Simulation summary

[r²SCAN+rVV10] CaPb2Br6 in R-3m, #166 (remark: doubtful): hole mass (harmonic mean over directions) = 1.205 m_e
[PBEsol+D3(BJ)] InGa3TeSeS2 in Cm, #8: hole mass (harmonic mean over directions) = 0.171 m_e, energy of mixing from Ga4TeSeS2 and In4TeSeS2 in the Cm structure = 17.28 meV/atom